{"formula": "AlB3P4", "sg": "P-43m", "xc": "LAK", "atomic volume [Å3/atom]": 14}
{"formula": "Sc4Y2O9", "sg": "R3", "case": "neutral Y vacancy (7-fold site), 60-atom cell", "xc": "r²SCAN", "computed largest energy gap near the Fermi level [eV]": 3.601, "computed electronic gap between occupied and empty levels [eV]": 0.000}
{"formula": "Ga4TeSe2S", "sg": "P3m1", "xc": "r2SCAN+D3(BJ)", "computed largest energy gap near the Fermi level [eV]": 0.735, "computed electronic gap between occupied and empty levels [eV]": 0.735}
{"formula": "W2NbCN2", "sg": "Cm", "xc": "LAK", "density of states N(E) averaged over approximately EF ± 0.4 eV [states/eV per atom]": 0.260}
{"formula": "GeC", "sg": "P-6m2", "case": "sheet, 1 layer", "xc": "PBEsol", "computed smallest direct gap [eV]": 2.092}
{"formula": "Sb2S3", "sg": "R-3m", "case": "sheet, 1 layer", "xc": "PBE+D3", "ionization energy [eV]": 5.7}
{"formula": "gallium aluminum phosphide (Ga3Al4P7)", "sg": "R3m", "case": "neutral gallium-on-aluminum antisite (site 2 of 4), 42-atom host supercell, chemical potentials taken from the elemental phases", "xc": "PBEsol", "energy of formation [eV]": 0.3}
{"formula": "iron indium carbide (Fe3InC)", "sg": "Pm-3m", "xc": "PBE", "density of states N(E) averaged over approximately EF ± 0.4 eV [states/eV per atom]": 0.964, "spin polarisation near the Fermi level [%]": -35.11, "largest atomic spin magnetic moment [μ_B]": 1.155}